Simulation summary

We ran HSE06 on LaRhAl11 in P-1 and found that its density of states within about 0.4 eV of the Fermi level is 0.323 states/eV per atom. We ran HSE06 on Re incorporated on the Pt sublattice in L12 TiPt₃ in #221 (sublattice concentration 1/24) and found that its density of states within about 0.4 eV of the Fermi level is 0.284 states/eV per atom. We ran r2SCAN on AgCu₂ in #139 and found that its density of states within about 0.4 eV of the Fermi level is 0.275 states/eV per atom. We ran PBEsol+SOC on Pt incorporated on the Ge sublattice in Fe₃Ge in #221 (sublattice concentration 1/8) and found that its density of states within about 0.4 eV of the Fermi level is 0.841 states/eV per atom, its net spin moment of the cell is 52.71 μB, its largest spin moment on one atom is 2.207 μB and its largest orbital moment on one atom, in size is 0.056 μB. We ran r2SCAN+D3(BJ)+SOC on a neutral interstitial N atom in TaPt₄ in #12 (simulation box of 30 atoms) and found that its density of states within about 0.4 eV of the Fermi level is 0.753 states/eV per atom. We ran PBEsol on manganic phosphate in #62 (remark: not the ground state) and found that its density of states within about 0.4 eV of the Fermi level is 0.072 states/eV per atom, its spin polarisation near the Fermi level is 99.97 % and its largest spin moment on one atom is 3.308 μB. When a neutral Co vacancy in NaLaCoWO₆ in #11 (simulation box of 40 atoms) is calculated with PBEsol, the density of states within about 0.4 eV of the Fermi level is 0.239 states/eV per atom, the spin polarisation near the Fermi level is -67.68 %, the net spin moment of the cell is 7 μB and the largest spin moment on one atom is 2.697 μB. When a neutral Ir-on-Ga antisite (site 1 of 2) in Ir4Ga3Al in P4/mmm (32-atom cell) is calculated with r2SCAN, the density of states within about 0.4 eV of the Fermi level is 0.314 states/eV per atom. We ran r2SCAN+SOC on NbMo₁₁Al₄ in #38 and found that its density of states within about 0.4 eV of the Fermi level is 0.397 states/eV per atom. We ran r2SCAN on a neutral Ta-on-Ru antisite in TaRu2Rh in P4/mmm (32-atom cell) and found that its density of states within about 0.4 eV of the Fermi level is 0.836 states/eV per atom. When a neutral interstitial H atom in Cu₆InSi in #25 (simulation box of 32 atoms) is calculated with PBEsol, the density of states within about 0.4 eV of the Fermi level is 0.268 states/eV per atom. When a neutral Sc antisite on the La site in MgLaScIn in #216 (simulation box of 32 atoms) is calculated with HSE06, the density of states within about 0.4 eV of the Fermi level is 0.593 states/eV per atom. We ran r2SCAN on Mg4La2PtLi in Pm and found that its density of states within about 0.4 eV of the Fermi level is 0.604 states/eV per atom. We ran HISS on W incorporated on the Nb sublattice in Zr₃NbC₂N₂ in #166 (sublattice concentration 1/4) and found that its density of states within about 0.4 eV of the Fermi level is 0.249 states/eV per atom. We ran HSE06 on ZrNbMo in #74 and found that its density of states within about 0.4 eV of the Fermi level is 0.931 states/eV per atom. We ran vdW-DF2 on CaMgZn2Al in I-4m2 and found that its density of states within about 0.4 eV of the Fermi level is 0.499 states/eV per atom. When WPt3 in P63/mmc is calculated with r2SCAN+SOC, the density of states within about 0.4 eV of the Fermi level is 0.590 states/eV per atom. When a neutral Si vacancy in HfTa3Si2 in Fmm2 (36-atom cell) is calculated with PBEsol, the density of states within about 0.4 eV of the Fermi level is 0.619 states/eV per atom. We ran WC on iridium and found that its density of states within about 0.4 eV of the Fermi level is 0.934 states/eV per atom. When SrRh₂As₂ in #14 is calculated with PBEsol, the density of states within about 0.4 eV of the Fermi level is 0.428 states/eV per atom. We ran HSE06 on IrCuO₄ in #109 and found that its density of states within about 0.4 eV of the Fermi level is 0.247 states/eV per atom. When Pt2Si in I4/mmm is calculated with HSE06, the density of states within about 0.4 eV of the Fermi level is 0.221 states/eV per atom. We ran v2-sregTM on Si incorporated on the In sublattice in ordered PdIn₀.₅Ga₀.₅ in #123 (sublattice concentration 1/8) and found that its density of states within about 0.4 eV of the Fermi level is 0.333 states/eV per atom. We ran vdW-DF3-opt1 on Ge incorporated on the Si sublattice in Ta₅AlSi₂ in #140 (x_Ge = 6.25%) and found that its density of states within about 0.4 eV of the Fermi level is 0.295 states/eV per atom. We ran r2SCAN+rVV10 on a neutral Ti vacancy in TiVN in #156 (simulation box of 27 atoms) and found that its density of states within about 0.4 eV of the Fermi level is 0.550 states/eV per atom. When platinum digermanide in #58 is calculated with r2SCAN, the density of states within about 0.4 eV of the Fermi level is 0.352 states/eV per atom. When Gd₄PdGa₁₂ in #229 is calculated with PBEsol, the density of states within about 0.4 eV of the Fermi level is 0.361 states/eV per atom and the largest spin moment on one atom is 6.977 μB. We ran BEEF-vdW on Sn incorporated on the In sublattice (7-fold site) in Sr₃Au₂In₇ in #12 (sublattice concentration 1/21) and found that its density of states within about 0.4 eV of the Fermi level is 0.420 states/eV per atom. We ran LDA on a neutral Ni vacancy (next to 6 Ag and 6 Ni) in Ni₇Ag₂ in #162 (simulation box of 27 atoms) and found that its density of states within about 0.4 eV of the Fermi level is 1.497 states/eV per atom, its spin polarisation near the Fermi level is -60.05 % and its largest spin moment on one atom is 0.623 μB. When SrCuAuSn₂ in #1 is calculated with PBEsol, the density of states within about 0.4 eV of the Fermi level is 0.381 states/eV per atom and the energy of mixing from SrCu2Sn2 and SrAu2Sn2 in the C2/m structure is 2.658 meV/atom. When TiTa₃RuCo₇ in #160 is calculated with PBEsol, the density of states within about 0.4 eV of the Fermi level is 1.404 states/eV per atom, the spin polarisation near the Fermi level is -6.86 % and the largest spin moment on one atom is 0.413 μB. When Fe₂Co₃Pt₂Ni in #5 is calculated with PBEsol, the density of states within about 0.4 eV of the Fermi level is 1.029 states/eV per atom, the spin polarisation near the Fermi level is -37.13 % and the largest spin moment on one atom is 2.825 μB.